At the DFT-r2SCAN level, CSi5 in No. 187 shows a lattice constant a of 3.575 Å and a c of 18.08 Å.
At the vdW-DF-C09 level, a sheet of GeGa2Te4 in No. 160 (2-layer slab) (remark: doubtful) shows a vacuum work function of 4.86 eV.
At the PW91 level, a neutral native arsenic interstitial in ZB GaAs (32-atom supercell) (remark: doubtful: the moment doesn't fit the electron count, so bands are partly filled on this k-mesh) shows a total magnetization of the cell of 0.785 μ_B and a maximum site-projected spin moment of 0.111 μ_B.
At the DFT (LDA) level, the (10-10) RbC8 surface in No. 191 (17.2 Å slab) shows a density of states N(E) averaged over approximately E_F ± 0.2 eV of 0.430 states/eV per atom.
According to DFT-PBEsol, cadmium incorporated on the copper sublattice in Ca2CuGe in No. 38 (with 25% cadmium) has a lattice constant a of 4.312 Å, a length of lattice vector b of 4.410 Å, a c of 10.45 Å, a ⟨d_NN⟩ (dopant site, 2-fold coordination) of 2.690 Å and an atomic volume change ΔΩ/Ω_0 of 3.206 %.
At the DFT-PBEsol level, CsKRb2Zr2F12 in P3m1 shows a mixing enthalpy with respect to P-3m1 CsRbZrF6 and P-3m1 KRbZrF6 of 1.319 meV per atom.
At the DFT-PBE level, Ba2ReGeO6 in P-3m1 shows a density of states N(E) averaged over approximately E_F ± 0.4 eV of 0.172 states/eV per atom, a near-E_F spin polarization of 36.45 % and a maximum site-projected spin moment of 2.128 μ_B.
According to PBEsol+D3, a sheet of In3Se2S in No. 8 (2-layer slab) has an energy of cleavage of 0.42 J/m².
According to DFT (LDA), Si2CGe in No. 156 has a density of states N(E) averaged over approximately E_F ± 0.4 eV of 0.221 states/eV per atom.
At the DFT-HSE06 level, the (11-20) surface of hexagonal-diamond Ge in P63/mmc (6.0 Å film, hydrogen-capped) shows an EA of 2.74 eV.
At the optB88-vdW level, YB6 in Pm-3m shows a density of states N(E) averaged over approximately E_F ± 0.4 eV of 0.122 states/eV per atom.
According to DFT-r2SCAN, aluminum incorporated on the nickel sublattice in NiCu2 in No. 225 (sublattice concentration 1/8) (remark: doubtful: the moment doesn't fit the electron count, so bands are partly filled on this k-mesh) has a calculated HOMO-LUMO energy gap ΔE_HL of 0.000 eV.
According to DFT-PBE, the (100) surface of La4Y2O9 in C2/m (13.5 Å film) has a valence band maximum below the vacuum level of 3.76 eV.
At the vdW-DF-cx level, the (111) SrBi3 surface in No. 221 (8.6 Å slab) shows a density of states N(E) averaged over approximately E_F ± 0.2 eV of 0.610 states/eV per atom.
At the WC level, the (110) Ti2Ag surface in No. 139 (10.4 Å slab) shows a density of states N(E) averaged over approximately E_F ± 0.2 eV of 1.512 states/eV per atom.
At the DFT-PBE level, the (010) PdNiTe4 surface in No. 12 (4.0 Å slab) shows a vacuum work function of 4.26 eV.
At the DFT-PBEsol level, a (110) film of InP (around 8 Å in thickness) shows a vacuum work function of 4.80 eV.
According to MACE-MPA-0+D3(BJ) (machine-learned potential), a neutral aluminum vacancy defect in wurtzite AlP (in the aluminum-rich limit, using a cell of 36 atoms) has an E_f of 4.00 eV.
At the vdW-DF-cx level, TiSnS4 in No. 10 shows a density of states N(E) averaged over approximately E_F ± 0.2 eV of 0.189 states/eV per atom.
At the HSE06@PBE level, Ga5AlN6 in No. 157 shows a calculated min. direct gap of 3.602 eV.
At the DFT-r2SCAN level, Ge2BiSbTe2Se3 in Cm (remark: doubtful: it includes the strain energy of another functional's geometry) shows a mixing enthalpy with respect to Cm Ge2BiSbTe5 and Cm Ge2BiSbSe5 of -1.329 meV per atom.
At the DFT (LDA) level, the (100) CaFeCoP2 surface in No. 119 (7.6 Å slab) (remark: doubtful) shows a surface energy σ of 2.02 J/m².
According to DFT (LDA), a sheet of Mo2S3Se in Pmn21 (1 layer) (remark: doubtful) has a valence band maximum below the vacuum level of 6.20 eV.
According to DFT-PBEsol, antimony incorporated on the silicon sublattice (site 2 of 2) in HfSiC2 in No. 156 (sublattice concentration 1/8) has a total magnetization of the cell of 0.998 μ_B and a maximum site-projected spin moment of 0.104 μ_B.